Calculated properties

Co2Fe9Pt [P4/mmm], V_Fe[0] center (next to 4 Co and 10 Fe), 24-atom host supercell by LDA -> N(E) within ~0.4 eV of E_F 1.006 states/eV per atom, spin polarization around the Fermi energy -26.76 %, total spin magnetic moment of the cell 51.37 μB, maximum site-projected spin moment 2.633 μB
Sr4ZnIn, (110) film, about 8 Å thick, with Al for the outermost In by optB88-vdW -> N(E) within ~0.2 eV of E_F 0.851 states/eV per atom
AuMoZr2(110) surface [P4/mmm], d_slab = 7.2 Å by PBEsol -> E_vac − E_F 4.23 eV
Br6GeSbTl(11-20) surface [P312], d_slab = 10.7 Å by HISS -> ionization energy 7.04 eV
BMn2Rh6(111) surface [Fm-3m], d_slab = 8.9 Å by HSE06 -> calculated band gap 0.00 eV
GaK(001) surface [Pnma], d_slab = 12.7 Å by r2SCAN -> surface energy γ 0.36 J/m2
B2CaLaNi6Pt2 [P6/mmm], Ca_Pt[0] center, 36-atom host supercell by HSE06 (remark: doubtful: the average over energy may be far from the value at the Fermi level itself, and can even change the other way) -> N(E) within ~0.4 eV of E_F 0.267 states/eV per atom
silver aluminum diselenide(11-20) surface [R-3m], d_slab = 3.7 Å by r2SCAN -> electron affinity χ 3.58 eV
bismuth platinate pyrochlore, Cr_Pt center, on 1 of 8 sublattice sites by r2SCAN+rVV10 -> substitutional energy -4.35 eV
ScOCl [Pmmn] by SevenNet-l3i5+D3(BJ) (machine-learned potential) -> volume per atom 18.7 A^3/atom
FeIr2Pd [R-3m] by PBEsol -> B_0 283 GPa
FeRh5Pt4 [P4/mmm] by PET-OMat-S (machine-learned potential) (remark: not the ground state; without LO-TO splitting) -> highest optical phonon frequency at Γ 255 cm⁻¹
Ni2V3 [I4/mmm] by MACE-MPA-0 (machine-learned potential) -> B_0 169 GPa
SnSeS [Pc] by r2SCAN+D3(BJ) -> volume per atom 29.5 A^3/atom
CuAlSSe [Cc], (010) surface, 11.5 Å film by HISS -> calculated band gap 3.28 eV
Hf2Mn3Ga [P63/mmc] by SevenNet-l3i5 (machine-learned potential) -> volume per atom 14.7 A^3/atom